Computed values

[HSE06] CsEuF₄ in No. 62: calculated bandgap = 4.66 eV
[HSE06] Sr7H12Br2 in P-6: calculated bandgap = 4.79 eV
[r²SCAN] TiSiN₂ in No. 51: calculated bandgap = 0.75 eV
[r²SCAN] WNiPt in No. 15: calculated bandgap = 0.00 eV
[HSE06] CrSi2O7 in C2: calculated bandgap = 4.22 eV
[evGW0] KTaO₃ in No. 221: calculated bandgap = 4.12 eV; vs experiment: band gap = 3.4 eV
[HSE06] CsGaGe₄Se₁₀ in No. 82: calculated bandgap = 2.84 eV
[r²SCAN] Na2Sr10Zn12O22(O2) in P1: calculated bandgap = 2.19 eV